Computed values

* amorphous InGaZnO4 of low density (5.53 g/cm³), O atom (bonded to 1 In, 1 Ga and 1 Zn; 2.65 Å from the defect) at an O vacancy (charge 0; the missing O was bonded to 2 In, 1 Ga and 1 Zn; nearest metals Zn at 1.5 Å, Ga at 1.6 Å, In at 2.3 Å, In at 2.6 Å and Zn at 3.8 Å): DFT-r2SCAN (remark: not checked against measurements; a learned potential made the glass; with the core hole its sign may differ) O 1s binding energy shift without final-state effects, relative to the O average in the defect-free film -0.20 eV, defect-induced initial-state shift in the O 1s binding energy of the same atom 0.00 eV
* amorphous In-Ga-Zn oxide (In:Ga:Zn = 4:1:1), O atom (bonded to 2 In and 2 Zn; 2.87 Å from the defect) at an O vacancy holding one H (charge -1; as H on metal; the missing O was bonded to 3 In and 1 Zn; nearest metals Ga at 1.7 Å, In at 1.7 Å, In at 2.5 Å, In at 2.9 Å and Zn at 3.2 Å): DFT-r2SCAN (remark: not checked against measurements; a learned potential made the glass; metals trap two of the electrons, and in HSE06 such forms are almost never as stable as charge +1; without the cell's charged background, about 0.2 eV higher per unit of positive charge; with the core hole its sign may differ) O 1s binding energy shift without final-state effects, relative to the O average in the defect-free film -0.36 eV, defect-induced initial-state shift in the O 1s binding energy of the same atom 0.09 eV